crystal & space group & theory & computed smallest vertical gap relative to the band gap Eg, both from DD-RSH-CAM [eV] \\
\hline
La2Hf2O5S2 & I4/mmm & DD-RSH-CAM with spin-orbit coupling & 0.00 \\
defect chalcopyrite HgGa2S4 & - & DD-RSH-CAM with spin-orbit coupling & 0.00 \\
Mg2AsN3 & Cmc2_1 & DD-RSH-CAM with spin-orbit coupling & 0.07 \\
Cu2ZnSiTe2S2 & C2 & DD-RSH-CAM with spin-orbit coupling & 0.00 \\